DFT results

With r2SCAN-D4//ωB97X-D3(BJ), we obtain for gaseous Ni(CO)3 (name: tricarbonylnickel) (remark: not checked against measurements) a vertical electron affinity of 1.21 eV, an EA (adiabatic) of 1.48 eV and an E(neutral) − E(anion) at the anion's equilibrium geometry of 1.48 eV.

With hybrid DFT (HSE06), we obtain for interstitial H in amorphous InGaZnO4 of low density (5.53 g/cm³) (32 sampled sites that can trap electrons, Fermi level at the conduction band minimum) (remark: a learned potential made the glass) a fraction of sites with thermodynamically stable charge state +1 of 97 % and a fraction of sites with thermodynamically stable charge state -1 of 3 %.

Calculations on adsorbed HfF4 on 4H-SiC(0001):OH with every surface Si site bearing one OH (coverage 1.02 per nm², intact) with r2SCAN+rVV10 (remark: an idealized termination) yield a surface preparation energy (distortion to the adsorption geometry) of 0.75 eV, an energy cost of distorting the adsorbate from its free geometry to its adsorbed geometry of 1.48 eV, an interaction energy of the deformed adsorbate and surface of -4.10 eV, a ΔEc,nl on adsorption (nonlocal dispersion term) of -0.37 eV, an adsorption-induced change in zero-point energy of 0.04 eV and an ω_max of the adsorbate (harmonic) of 702 cm^-1.

With TASK on r2SCAN geometries, we obtain for heavily bismuth-doped SiGe (F-43m, 1.5×10²¹ dopant atoms/cm³ on 6.25% of the silicon sites) (ordered alloy, periodic array of neutral dopants, at the undoped r2SCAN lattice, no spin-orbit coupling) (remark: the same calculation in HSE06 missed its lab check) a theoretical bandgap shift upon doping, measured between the host-like band edges of -0.140 eV.

With TASK, we obtain for V_S near the a-SiO2/1L-MoS2 interface (1.5 Å into the monolayer MoS2 from interface 2, at a site bonded to 3 Mo) (remark: one site in one model; shallow levels aren't counted; a nearby site is lower; the defect moves or rebonds away from this site; a broken-symmetry spin state) a lowest-energy charge state when the Fermi level lies at the monolayer MoS2 valence-band edge of 0.00 e and an energetically most favourable defect charge with the Fermi level at the CB edge of a single MoS2 layer of -1 e.

Calculations on the Te⁻ + S channel of DEA to gaseous TeS with PBE0-D3(BJ)//ωB97X-D3(BJ) (remark: not checked against measurements) yield an Eth (thermochemical, 0 K) of 1.49 eV.

Calculations on the reaction Si-O + H2 → Si-H + H-O of one molecule with one Si-O bond in PSG with a 1:8 P:Si atomic ratio (modeled as Si32P4O74) (at one 1.63 Å bond picked for a low product, with the attacked Si bonded to 4 O, and the leaving O to 2 Si at an angle of 156° to the bond, with the molecule beside it, before it reacts) with r2SCAN+rVV10 (remark: the glass is a bond-switching model) yield a leaving-group distance d(Si–O_lg) at the attacked Si of 1.63 Å, a distance between the attacked Si and the attacking H of the molecule of 3.16 Å, a distance of the transferred hydrogen from the incoming molecule's attacking hydrogen of 0.74 Å and a distance between the leaving O and the transferred H of 2.45 Å.

With PBEsol + Boltzmann transport with a constant mean free path, we obtain for TaPt2 (space group Cmcm, no. 63) (r2SCAN structure, axes c < b < a) (remark: not checked against measurements) an orbital magnetoresistance with the field perpendicular to the current (three-axis average, field × mean free path = 100 T nm) of 0.52 %, an orbital magnetoresistance with the field perpendicular to the current (three-axis average, field × mean free path = 1000 T nm) of 25 %, a longitudinal orbital magnetoresistance Δρ/ρ at Bℓ = 100 T nm, averaged over three axes of 0.27 % and a longitudinal orbital magnetoresistance Δρ/ρ at Bℓ = 1000 T nm, averaged over three axes of 8.9 %.

With HSE06-D3(BJ)//r2SCAN+rVV10, we obtain for the reaction O-H* + MoCl5 → O-MoCl4* + HCl on amorphous Si2N2O surface terminated with 1.7 NH2, 3.4 OH and 3.4 NH groups per nm² (1.18 nm² cell) (remark: r2SCAN+rVV10 missed its lab check on barriers; its edge-sharing tetrahedra may be unusually reactive; one patch of a glass that a learned potential made; the products lie above the transition state; the saddle may be that of another motion; the slab has a lower form) a transition-state energy relative to the separated reactants of -1.08 eV and a highest energy barrier from a minimum lying on the path itself of 1.11 eV.

With ωB97M-V//ωB97X-D3(BJ), we obtain for GeH3Br⁻(g) → GeH2Br⁻(g) + H(g) (remark: not checked against measurements) a reaction energy for dissociation at 0 K of 1.43 eV.

Calculations on the etch step *MoOCl2 + *Cl → MoOCl3(g) (the Mo is an adatom, and takes Cl from the terrace) on Mo(110) with its terrace covered by 5.4 Cl per nm² (1.12 nm² cell) with r2SCAN+rVV10 (remark: not checked against measurements; a structure isn't fully relaxed; the saddle may be that of another motion) yield an ETS − E_intermediate of 0.40 eV and an ETS − E_intermediate for the reverse step of 0.39 eV.

Calculations on Ruddlesden-Popper-type Sr3Ti2O7 ((001) film at +2% biaxial strain, space group Fmm2, the ideal Ruddlesden-Popper cell's axes a ≤ b) with PBEsol on r2SCAN+rVV10 geometries (remark: not checked against measurements; functionals give different space groups) yield a mean Born effective charge Z*aa of Sr of 2.44 e, a site-averaged b-axis Born effective charge of strontium of 2.44 e, an average c-axis Born charge of strontium of 2.69 e, a mean Born effective charge Z*aa of Ti of 6.50 e, a site-averaged b-axis Born effective charge of titanium of 6.50 e and an average c-axis Born charge of titanium of 5.93 e.

Calculations on the second transition state in the aqueous oxidation of the Si-Sn bond of SiH2(OH)-SnH3 (a cluster model of SiGeSn) by H2O2 (3 further explicit waters, etchant at 1 mol/L, multistep oxidation; at this point: Sn-O forms, O-O breaks and H transfer) with ωB97M-V/SMD//B3LYP-D4 yield a Si(central)–Sn(leaving) Wiberg index of 0.17, an IAO atomic charge at the Si centre of 1.28 e and an IAO atomic charge on the departing Sn atom of -0.07 e.

Calculations on the reaction TiCl(OH)2(g) + e⁻ → TiCl(OH)⁺(g) + OH⁻(g) + e⁻ with r2SCAN-D4//ωB97X-D3(BJ) (remark: not checked against measurements) yield an Eth (thermochemical, 0 K) of 10.82 eV.

With a collision-limit estimate on r2SCAN-D4//PBE0-D3(BJ), we obtain for the gas-phase reaction ZrCl3(NH2) → ZrCl3 + NH2 (remark: not checked against measurements) a maximum possible log10 k∞ at 200 °C, k∞ in s⁻¹ of -27.4, a maximum possible log10 k∞ at 300 °C, k∞ in s⁻¹ of -19.7 and a maximum possible log10 k∞ at 400 °C, k∞ in s⁻¹ of -14.3.

With rev-vdW-DF2, we obtain for CH2CN adsorbed on the Co/Si-terminated CoSi(100) surface an adsorbate net charge from Bader charge analysis of -0.45 e, a ΔΦ (after minus before adsorption) at one adsorbate per 1.17 nm² of -0.09 eV and an ω_max of the adsorbate (harmonic) of 3025 cm^-1.

Calculations on wurtzite GaN with Mg on 4.17% of the cation sites and Ti on 4.17% of the cation sites (stress-free, one quasi-random Ga44Mg2Ti2N48 cell, uniform polarization reversal through the layered hexagonal structure) with r2SCAN+rVV10 (remark: this method missed its lab check; real films switch at far lower fields) yield an Ec,int from the path's maximum slope, forward direction of 37.7 MV/cm and an intrinsic switching field from the maximum slope of the energy path, backward of 37.1 MV/cm.

Calculations on the isolated neutral Y–Sb diatomic system (lowest electronic state found, head-on collision, by centre-of-mass energy) with scalar-relativistic ωB97M-V (remark: not checked against measurements) yield a r_min at 1 eV of 2.129 Å, a r_min at 3 eV of 2.027 Å, a r_min at 10 eV of 1.817 Å, a r_min at 30 eV of 1.548 Å, a r_min at 100 eV of 1.230 Å and a r_min at 300 eV of 0.950 Å.

With detailed balance with unit sticking on r2SCAN+rVV10//rev-vdW-DF2, we obtain for AlCl2I adsorbed on the Al/Rh-terminated RhAl(110) surface (remark: the same calculation in rev-vdW-DF2 missed its lab check on binding energies; a pose with a barely broken bond is lower; some starts fell apart, so it may be short-lived) a common logarithm of the desorption rate coefficient k_des in s⁻¹ at 200 °C of -10.7, a common logarithm of the desorption rate coefficient k_des in s⁻¹ at 300 °C of -6.0 and a common logarithm of the desorption rate coefficient k_des in s⁻¹ at 400 °C of -2.7.

With r2SCAN ΔSCF, we obtain for Zr-site Li (Li_Zr) in monoclinic zirconium(IV) oxide (space group P2_1/c, no. 14) (charge -3, atom: O with 2 Zr at 1.97 to 2.05 Å and 1 Li at 2.02 Å, 2.0 Å from the defect) (remark: such values missed their lab check) an O 1s XPS chemical shift vs. the equivalent site in the defect-free crystal of -1.14 eV, an O 1s binding energy minus its site-averaged value in the defect-free lattice of -1.36 eV, an initial-state O 1s binding-energy shift with respect to the corresponding site in the pristine crystal of -1.12 eV and a core-hole screening component of the oxygen 1s XPS chemical shift vs. the same crystallographic site in the defect-free crystal of -0.02 eV.

Calculations on a surface Si atom (bonded to 3 Co and 2 Si, and to 2 O of the adsorbate; 0.1 Å above the adsorbate-free surface's top heavy atom) beside intact adsorbed O3 on clean CoSi2(111) surface with Si–Co–Si trilayer termination (coverage 0.91 per nm²) with r2SCAN on r2SCAN+rVV10 geometries (remark: at best metastable, as a reacted form is lower) yield a Q_Bader of Si (ground state) of 1.57 e and a QTAIM charge of Si in the presence of the core hole, including the hole's charge of 0.80 e.

Calculations on N-site C (C_N) in w-aluminium nitride (charge 0, spin 1/2, about Cs symmetry, nucleus: Al with 3 N at 1.87 to 1.92 Å and 1 C at 1.95 Å, 1.95 Å from the atom with the most spin, mean of 2 alike) with DD-PBE0 on HSE06 geometries yield a ²⁷Al quadrupolar coupling constant of 4.07 MHz and a net unpaired spin inside the atomic Voronoi polyhedron of 0.021 electrons.

Calculations on Ga2O3 in the amorphous phase (defect-free, quenched sample 1) with HSE06 ΔSCF on r2SCAN geometries (remark: such values missed their lab check; a learned potential made the glass) yield a shift in mean XPS binding energy difference (O 1s − Ga 2p), referenced to crystalline β-phase Ga2O3 of -0.10 eV.

With HSE06 on r2SCAN geometries, we obtain for an In atom (bonded to 6 O; 3.07 Å from the defect) at interstitial H (charge -1; as a hydroxyl; nearest metals In at 2.5 Å, Zn at 2.7 Å, In at 2.7 Å, In at 2.8 Å and In at 3.1 Å) in a-InGaZnO (In:Ga:Zn = 3:1:1) (remark: such values missed their lab check, which had only other elements; a learned potential made the glass; it may ionize in a larger cell; metals trap two of the electrons, and in HSE06 such forms are almost never as stable as charge +1; includes a lasting rearrangement of the glass) a nuclear quadrupole interaction constant C_Q(¹¹⁵In) of 95 MHz.